DFT results

formula, space group, case, observed, theory, remark, result
GaS, P63mc, +1.12% shear strain between [1-100] and [11-20], -, SevenNet-0+D3(BJ) (machine-learned potential), -, E_strained − E_unstrained 0.197 meV atom⁻¹; stress in shear 0.264 GPa
Ti5VO10, Amm2, -, -, PBEsol, -, a-axis lattice constant 9.834 Å; b lattice parameter 3.783 Å; unit cell dimension c 9.707 Å; crystal density 4.141 g cm⁻³; average nearest-neighbour interatomic distance 1.915 Å; shortest V–X distance (X in the first shell) 1.919 Å
Al2O3, R-3, -, "Al2O3 (α, R-3c): band gap 8.7 eV (single crystal)", PBE0@PBE, -, computed E_g (direct) 8.212 eV
orthorhombic BTO, -, "biaxial ε_∥ = +2%, (010) plane", -, rigid-ion Morse (force field), doubtful, "E_strained − E_unstrained 10.66 meV atom⁻¹; average in-plane normal stress (+ tensile, − compressive) 6.445 GPa"
Cd₄S₃Se, P3m1, -, -, r²SCAN+D4, -, atomic volume 25.9 A^3/atom
As₂BaO₈V₂, R3̄, -, -, PBE+U, -, "computed k-mesh bandgap (can be wider than the actual bandgap, values under 0.1 eV given as 0) 1.24 eV"
BiFeMoP, P3m1, -, -, MACE-MPA-0 (machine-learned potential), -, arithmetic mean of the Voigt and Reuss shear moduli 43.97 GPa; E_Hill 116.1 GPa; elastic constant C11 186.1 GPa; elastic constant C12 81.21 GPa; elastic constant C13 66.72 GPa; elastic constant C33 168.8 GPa
iron(II) fluoride, P4₂/mnm, -, "ordered moment 4 μB (for Fe, 23 K)", PBEsol, -, arithmetic mean of the Voigt and Reuss shear moduli 33.30 GPa; E_Hill 90.76 GPa; maximum spin magnetic moment on a single atom 3.288 μB; ν_VRH 0.363; longitudinal wave velocity of the polycrystalline aggregate 5.929 km s⁻¹; isotropic aggregate V_S 2.753 km s⁻¹
STAS (Al₃O₁₄Si₂Sr₃Ta), -, -, -, SevenNet-l3i5+D3(BJ) (machine-learned potential), -, atomic volume 12.9 A^3/atom
hafnium silicate, I4̄m2, -, HfSiO4 (amorphous): band gap 6.0 eV, GW (G0W0@PBE), -, computed bandgap 6.23 eV
Mg2SnSiO6, R3, -, -, PBE, -, m_e* 0.37 m0
GeLi₄Se₆Si, Cm, -, -, PBE, -, mean first-shell distance at the Se site 2.488 Å
ZnO, F-43m, +1.6% uniaxial strain along [111], -, PBE+D3(BJ), -, E_strained − E_unstrained 1.483 meV atom⁻¹; tension-positive uniaxial stress 2.607 GPa
FeO₆Pb₂Ta, C2/m, -, -, PBEsol, -, formation energy from the elements -1.82 eV/atom
Al₃AsGa₂P₄, R3m, -, -, B3LYP, -, computed bandgap 2.73 eV
Mo₂S₃Te, Pmn2₁, -, -, HSE06@PBE, -, computed bandgap 0.74 eV
CoO₄V, Cmmm, -, -, PBE, doubtful: it includes the strain energy of another functional's geometry, formation energy from the elements -1.68 eV/atom
PdPtSi, Amm2, -, -, PET-MAD-S 1.6 (machine-learned potential), -, lowest zone-centre optic mode frequency (negative when imaginary) 43.96 cm⁻¹
GaIn₃Se₂Te₂, P3m1, "biaxial ε_∥ = -1.2%, (0001) plane", -, PBE+D3(BJ), -, atomic volume 30.5 A^3/atom
Sn2Si3CGe4, R3m, -, -, GFN1-xTB (tight binding), -, lowest zone-centre optic mode frequency (negative when imaginary) 15.62 cm⁻¹
O₈SiSn₃, Pmmm, "biaxial ε_∥ = +1%, (010) plane", -, rigid-ion Morse (force field), -, "E_strained − E_unstrained 3.212 meV atom⁻¹; average in-plane normal stress (+ tensile, − compressive) 4.577 GPa"
CdSeTeZn, P3m1, -, -, LDA, -, m_e* 0.07 m0
LuScTa2O8, I-4, -, -, LAK, doubtful: it includes the strain energy of another functional's geometry, formation energy from the elements -3.60 eV/atom
As₃Ca₄Cd₄Cl₄P, P6̄m2, "biaxial ε_∥ = -0.5%, (0001) plane", -, PBE, -, atomic volume 28.6 A^3/atom